{"formula": "gallium(III) nitride (GaN)", "case": "cobalt substituting for gallium, total spin moment of 5 μB in the +1 charge state and 4 μB in the 0 charge state", "xc": "r²SCAN", "remark": "such energies were too low in their lab check", "vertical emission energy for radiative electron capture at charge state +1 [eV]": 1.87, "vertical optical ionization energy, hole to the valence band, initial charge state +1 [eV]": 0.50}
{"formula": "monoclinic hafnia", "sg": "P21/c, No. 14", "case": "arsenic substituting for hafnium, total spin moment of 1 μB in the 0 charge state and 0 μB in the -1 charge state", "xc": "DD-r²SCAN", "remark": "one charge is never the lowest (negative U); such values missed their lab check", "vertical emission energy for radiative electron capture at charge state 0 [eV]": 2.96, "vertical excitation energy from the defect level to the CBM, initial charge state -1 [eV]": 5.32}
{"formula": "baddeleyite (zirconium dioxide)", "case": "tellurium substituting for oxygen, 4-fold Zr-coordinated O site, mean distance 2.21 Å, total magnetic moment 0 μB for q = +6 and 1 μB for q = +5", "xc": "HISS", "remark": "it has rearranged away from the named sites; one charge is never the lowest (negative U); an unsure charge correction; the host also self-traps holes; such values missed their lab check", "vertical PL energy, valence band hole captured by the defect at q = +5 [eV]": 0.22, "vertical optical ionization energy, hole to the valence band, initial charge state +6 [eV]": 4.57}
{"formula": "monoclinic gallium(III) oxide", "case": "carbon substituting for oxygen, 3-fold Ga-coordinated O site, mean distance 1.87 Å, total magnetic moment 1 μB for q = +1 and 0 μB for q = 0", "xc": "HSE06", "remark": "one charge is never the lowest (negative U); such energies were too low in their lab check", "vertical emission energy for radiative electron capture at charge state +1 [eV]": 0.82, "vertical excitation energy from the defect level to the CBM, initial charge state 0 [eV]": 3.55}